First-principles data

DFT-PBEsol gives CoNi3 [P4/mmm] a calculated E_gap of 0.0 eV. mTASK predicts that NbOsBi [F-43m] has a calculated E_gap of 0.8 eV. LAK predicts that GaAlAsSb [R3m] (-2% (0001) biaxial strain) (remark: doubtful: so small a gap may close between the k-points) has a calculated E_gap of 0.1 eV. HISS gives Mg5S4Te [I-4m2] (+2% (001) biaxial strain) a calculated E_gap of 3.1 eV. GW (G0W0@r²SCAN) gives ZnScAlSe3Te [P1] (in the unit cell of ZnGaAlSe3Te) a calculated E_gap of 2.8 eV. DFT-HSE06 gives YGaO3 [R3c] a calculated E_gap of 5.6 eV. DFT-HSE06 gives K2GaInO4 [P2/m] a calculated E_gap of 4.0 eV. DFT-PBEsol predicts that α-cristobalite SiO2 [P41212] has a calculated E_gap of 5.6 eV. Experiment gives SiO2 (amorphous, fused silica) a band gap of 9.0 eV (298 K). DFT-r2SCAN predicts that rock-salt ZrO [Fm-3m] has a calculated E_gap of 0.0 eV. BEEF-vdW gives Ti4CuAg [P4/mmm] a calculated E_gap of 0.0 eV. MN12-SX gives CsKBe2Br6 [Cm] (+1.5% (100) biaxial strain) a calculated E_gap of 4.7 eV. WC predicts that SrMg2Rh [R3m] has a calculated E_gap of 0.0 eV.